Hf2MoPd (Fm-3m), (110) surface, 11.5 Å film by DFT (r2SCAN) → work function 4.26 eV
Sc3Ru2Ir, (10-10) film, about 8 Å thick ({211} on the underlying cubic axes), with Pt for the outermost Ir by DFT (PBEsol) → work function 3.71 eV
scandium osmium germanide (ScOsGe) (P-62m), (10-10) slab, 6.0 Å film by r2SCAN+SOC → work function 4.00 eV
Ti2NbCN2 (110) surface (I4mm), 10.7 Å film by rVV10 → work function 3.43 eV
NiAu6Cu5 intermetallic (Immm), (001) slab, 11.9 Å film by HSE03 → work function 4.80 eV
cobalt platinum silicide (Co2PtSi2) (P4/mbm), (100) slab, 13.2 Å film by DFT (r2SCAN) (remark: doubtful: a missing or small moment may come from starting with too little spin, or none) → work function 4.86 eV
WRh3Al2 intermetallic (P4/mmm), (110) slab, 12.1 Å film by vdW-DF-cx → work function 4.61 eV
ScBiSb2Se6, neutral antimony vacancy (V_Sb) (6-fold site) in a sheet, 20-atom cell by mTASK (remark: doubtful) → work function 5.88 eV
Mg2Rh intermetallic (I4/mmm), (110) slab, 8.9 Å film by DFT (PBEsol) → work function 4.07 eV
Ta5Mo4 intermetallic (I4/mmm), (100) slab, 4.8 Å film by DFT (r2SCAN) → work function 3.64 eV
strontium magnesium germanide (SrMgGe3) (Cmcm), (110) slab, 8.5 Å film by r2SCAN+rVV10 → work function 2.98 eV
Ti2AgAl3 intermetallic (P3m1), (11-20) slab, 8.7 Å film by DFT (r2SCAN) → work function 3.77 eV